First-principles data

- CaZnSn (P6_3mc), pressurized to 0.5 GPa: DFT-LDA N(E) within ~0.2 eV of E_F 0.109 states/eV per atom
- NiCuSb2 (P-3m1), under biaxial strain of +2% in the (11-20) plane: rev-vdW-DF2 N(E) within ~0.2 eV of E_F 0.415 states/eV per atom, mean Fermi velocity ⟨v_F⟩ 6.854 10⁵ m/s, E_strain 6.145 meV atom⁻¹, mean biaxial stress (tension positive) 2.478 GPa
- LaIr2SiAs (I4mm): AM05 N(E) within ~0.2 eV of E_F 0.366 states/eV per atom
- Y2PtAu (P4/mmm): HISS (remark: doubtful) N(E) within ~0.2 eV of E_F 0.435 states/eV per atom, mean Fermi velocity ⟨v_F⟩ 8.513 10⁵ m/s
- ZrN (P-62m): DFT (PBEsol) N(E) within ~0.2 eV of E_F 0.676 states/eV per atom
- ZnAl (R-3m): vdW-DF-cx N(E) within ~0.2 eV of E_F 0.329 states/eV per atom
- SrHg3Ga (I4mm): DFT (PBEsol) N(E) within ~0.2 eV of E_F 0.423 states/eV per atom
- beta-ZrSi (Cmcm), uniaxial [010] strain of +1.2%: r2SCAN+SOC N(E) within ~0.2 eV of E_F 0.271 states/eV per atom, mean Fermi velocity ⟨v_F⟩ 5.137 10⁵ m/s, E_strain 2.393 meV atom⁻¹, stress along the uniaxial loading direction (positive for tension) 3.579 GPa
- ordered Ba0.5Sr0.5Mg2InGa (Amm2): DFT (PBEsol) N(E) within ~0.2 eV of E_F 0.520 states/eV per atom
- B2 CoAl, [110], [001] shear strain component = +2.4%: rSCAN N(E) within ~0.2 eV of E_F 0.406 states/eV per atom, mean Fermi velocity ⟨v_F⟩ 3.108 10⁵ m/s, E_strain 3.746 meV atom⁻¹, shear stress 3.825 GPa
- Cr3Si (Pm-3n), under biaxial strain of -3.6% in the (001) plane: DFT (PBEsol) N(E) within ~0.2 eV of E_F 0.618 states/eV per atom, E_strain 58.08 meV atom⁻¹, mean biaxial stress (tension positive) -24.83 GPa
- YNi4Sn (Cmmm), with the lattice vectors of YNi4Ge: DFT (r2SCAN) N(E) within ~0.2 eV of E_F 0.632 states/eV per atom
- ScAgSn (P6_3mc): HSE12 N(E) within ~0.2 eV of E_F 0.123 states/eV per atom
- Sr2AuAl (R3m): DFT (PBEsol) N(E) within ~0.2 eV of E_F 0.854 states/eV per atom, mean Fermi velocity ⟨v_F⟩ 3.507 10⁵ m/s, G_VRH 9.53 GPa, E_VRH 25.06 GPa, C11 55.00 GPa, C12 22.04 GPa
- CaYPt2 (P4/mmm), uniaxial [001] strain of +1.5%, laterally clamped: rSCAN N(E) within ~0.2 eV of E_F 0.432 states/eV per atom
- TiTaCd2 (P4/mmm): HISS N(E) within ~0.2 eV of E_F 0.374 states/eV per atom, DOS spin polarization near E_F 0.52 %, largest on-site spin moment 1.326 μB
- ordered MoGe0.5Si1.5 (Pmm2), with the lattice vectors of Ti2GeSi3: DFT (r2SCAN) N(E) within ~0.2 eV of E_F 0.314 states/eV per atom, direction-averaged ω_p 3.400 eV, ρ × λ (directional average) 20.23 10⁻¹⁶ Ω m²
- PtPdGeSi (Pmn2_1), with the lattice vectors of PtNiGeSi: DFT (r2SCAN) N(E) within ~0.2 eV of E_F 0.209 states/eV per atom
- ScMgAu2 (P4/mmm): MS-B86bl N(E) within ~0.2 eV of E_F 0.478 states/eV per atom
- HfAuCd2 (F-43m): SCAN N(E) within ~0.2 eV of E_F 0.355 states/eV per atom, mean Fermi velocity ⟨v_F⟩ 6.798 10⁵ m/s
- Co2NiZnN (P4/mmm): DFT (r2SCAN) N(E) within ~0.2 eV of E_F 0.439 states/eV per atom, DOS spin polarization near E_F -65.33 %, largest on-site spin moment 1.395 μB
- hcp Al (P6_3/mmc), uniaxial [0001] strain of +0.8%: LDA (VWN) N(E) within ~0.2 eV of E_F 0.408 states/eV per atom, mean Fermi velocity ⟨v_F⟩ 15.21 10⁵ m/s
- SnSeTe (P3m1): rVV10 N(E) within ~0.2 eV of E_F 0.598 states/eV per atom, mean Fermi velocity ⟨v_F⟩ 6.909 10⁵ m/s
- ordered Sn0.5Si0.125Ge0.375 (R3m): AM05+SOC N(E) within ~0.2 eV of E_F 0.121 states/eV per atom
- InAl5 (Pmmm), with the lattice vectors of AgAl5: DFT-LDA N(E) within ~0.2 eV of E_F 0.377 states/eV per atom
- Lu2Sn (P6_3/mmc): DFT (PBEsol) N(E) within ~0.2 eV of E_F 1.243 states/eV per atom, G_VRH 28.77 GPa, E_VRH 75.60 GPa, C11 112.1 GPa, C12 79.60 GPa, C13 23.40 GPa
- V5Au (Cmmm): DFT (r2SCAN) N(E) within ~0.2 eV of E_F 0.870 states/eV per atom
- Ti3MoCu2 (P4/mmm): r2SCAN+rVV10 N(E) within ~0.2 eV of E_F 1.135 states/eV per atom
- HfAuAg (I4mm): HSE12s N(E) within ~0.2 eV of E_F 0.384 states/eV per atom, mean Fermi velocity ⟨v_F⟩ 2.446 10⁵ m/s
- Mg3Sc4Ru (P4/mmm): r2SCAN+rVV10 N(E) within ~0.2 eV of E_F 0.634 states/eV per atom
- Cu2HgGeS2Te2 (Fmm2), with the lattice vectors of Cu2HgSnS2Te2: DFT-LDA N(E) within ~0.2 eV of E_F 0.153 states/eV per atom
- TaCo2Ni (P4/mmm): DFT (r2SCAN) N(E) within ~0.2 eV of E_F 0.286 states/eV per atom, mean Fermi velocity ⟨v_F⟩ 3.572 10⁵ m/s, DOS spin polarization near E_F -84.92 %, largest on-site spin moment 0.614 μB